Computed values

Heusler VMn₂Al, (110) surface, thickness t = 4.1 Å
functional: r²SCAN
remark: doubtful
work function: 4.5 eV

SiS₂ in P2₁/c, #14, sheet, 1L nanosheet
functional: PBE+D3(BJ)
E_vac − E_CBM: 3.2 eV

PbSi₂ in P3m1, #156, (112̄0) surface, thickness t = 6.3 Å
functional: RPBE
calculated band gap: 0.0 eV

ordered TiSi₀.₇₅Ge₀.₂₅ in P2/m, #10, biaxially strained by -1% in the ordered crystal's own (001) plane
functional: GGA-PBEsol
electronic DOS in a window of about ±0.4 eV centered on the Fermi energy: 0.590 states/eV per atom

Ni₃Sn₂Sb₂ in C2/m, #12, (001) surface, thickness t = 15.1 Å
functional: r²SCAN
electronic DOS in a window of about ±0.2 eV centered on the Fermi energy: 0.412 states/eV per atom

Bi₃SbSeTe₅ in Pm, #6, sheet, thickness of 2 layers
functional: PBE+D3
remark: doubtful
ionization potential (IP): 4.0 eV

fcc Ag, (001) surface, thickness t = 8.1 Å
functional: SCC-DFTB (tight binding)
electronic DOS in a window of about ±0.2 eV centered on the Fermi energy: 0.279 states/eV per atom

TiTaRu2 in Fm-3m
functional: LDA (VWN)
remark: doubtful
electronic DOS in a window of about ±0.2 eV centered on the Fermi energy: 0.898 states/eV per atom

CaCdO₂ in P4/mmm, #123, neutral antisite cadmium on the calcium sublattice, pure-element reservoirs, 32-atom supercell
functional: MACE-MPA-0+D3(BJ) (machine-learned potential)
defect formation energy: 4.1 eV

ordered In₁.₅Al₀.₅O₃ in R3, #146
functional: SevenNet-l3i5 (machine-learned potential)
bulk modulus K: 164 GPa

TiW in Cmmm, #65
functional: EAM (force field)
average volume per atom: 17 Å3/atom

ordered W₀.₅Mo₀.₅Se₁.₅Te₀.₅ in P3m1, #156, neutral antisite tellurium on the tungsten sublattice, 24-site supercell
functional: PBE+D3(BJ)
calculated energy gap between occupied and unoccupied states: 0.000 eV
calculated largest energy gap near the Fermi level: 0.213 eV

MnFe₆Co in P4/mmm, #123, copper-for-cobalt substitution, on 1 of 4 sublattice sites
functional: r²SCAN
remark: doubtful: it includes the strain energy of another functional's geometry
ΔE_sub: 0.9 eV

TaMoS4 in P-6m2, neutral Ta-on-Mo antisite, 24-atom cell
functional: optB88-vdW
electronic DOS in a window of about ±0.4 eV centered on the Fermi energy: 0.450 states/eV per atom

2H epsilon-GaSe, sheet, thickness of 4 layers
functional: LDA+SOC
E_vac − E_CBM: 4.5 eV
measured: GaSe (phase not stated): electron affinity 3.35 eV

ε-W₂C, sulfur-for-carbon substitution (site 1 of 2), on 1 of 9 sublattice sites
functional: LAK
remark: doubtful: it includes the strain energy of another functional's geometry
ΔE_sub: 2.2 eV

half-Heusler MgCuSb, zinc-for-copper substitution, on 1 of 8 sublattice sites
functional: LAK
electronic DOS in a window of about ±0.4 eV centered on the Fermi energy: 0.136 states/eV per atom

B2 RuTi in Pm-3m, (110) surface, 12.9 Å film
functional: r²SCAN
γ_surf: 2.8 J m-2

InAl₅ in C2/m, #12, (010) surface, thickness t = 18.2 Å
functional: MACE-MPA-0 (machine-learned potential)
γ_surf: 0.9 J m-2

RuCo₃Si₄ in R3, #146, aluminum-for-silicon substitution (next to 6 Co, 1 Ru and 6 Si), dopant: Al, 12.5%
functional: GGA-PBE
electronic DOS in a window of about ±0.4 eV centered on the Fermi energy: 0.510 states/eV per atom
electron spin polarization in an energy window around E_F: -32.99 %
total spin moment m_s of the cell: 2.932 Bohr magnetons
maximum local spin moment: 0.472 Bohr magnetons

ordered Cd₀.₅Hg₀.₅S in R3m, #160, (112̄0) surface, thickness t = 4.1 Å
functional: GGA-PBEsol
mean nearest-neighbour (NN) spacing: 2.451 Å
film thickness measured between the outermost atomic centers: 2.487 Å
minimum distance between any two atoms: 2.449 Å

WMo2Si6 in C222, (001) surface, 19.8 Å film
functional: WC
remark: doubtful: it includes the strain energy of another functional's geometry
γ_surf: 2.2 J m-2

FePtNi₂ in Pmmm, #47, (110) surface, thickness t = 6.3 Å
functional: DFT-LDA
work function: 5.4 eV

InGaMgO4 in R3m, (11-20) surface, 5.0 Å film
functional: GGA-PBEsol
E_vac − E_CBM: 4.2 eV

ZnCdNi4O8 in F-43m
functional: DFT-LDA
electronic DOS in a window of about ±0.4 eV centered on the Fermi energy: 0.599 states/eV per atom
electron spin polarization in an energy window around E_F: 58.41 %
maximum local spin moment: 0.662 Bohr magnetons

MnAl in P4/mmm, #123, (110) surface, thickness t = 11.6 Å
functional: DFT-LDA
electronic DOS in a window of about ±0.2 eV centered on the Fermi energy: 0.754 states/eV per atom
electron spin polarization in an energy window around E_F: -20.60 %
maximum local spin moment: 3.250 Bohr magnetons

ordered VSSe₀.₅Te₀.₅ in P3m1, #156
functional: GGA-PBE
electronic DOS in a window of about ±0.4 eV centered on the Fermi energy: 0.618 states/eV per atom
electron spin polarization in an energy window around E_F: -25.56 %
maximum local spin moment: 0.852 Bohr magnetons

CaGa2Sb2 in R-3m, neutral Ca vacancy, 35-atom cell, from the pure elements
functional: r²SCAN
defect formation energy: 2.6 eV

ZrO2 in P42/nmc, (100) surface, 9.1 Å film
functional: revTPSS
ionization potential (IP): 5.0 eV

orthorhombic LiGaS₂, (110) surface, thickness t = 10.1 Å
functional: r²SCAN
ionization potential (IP): 5.5 eV

VMoN₂ in P3̄m1, #164
functional: GGA-PBEsol
average volume per atom: 9 Å3/atom

ordered In₀.₂₅Ga₀.₇₅Se₀.₆₂₅S₀.₃₇₅ in P3m1, #156
functional: MACE-MPA-0+D3(BJ) (machine-learned potential)
modulus of rigidity (Hill average): 18.58 GPa
polycrystalline Young's modulus (Hill): 46.58 GPa
elastic constant C11: 75.91 GPa
elastic constant C12: 25.67 GPa
elastic constant C13: 10.43 GPa
elastic constant C33: 49.28 GPa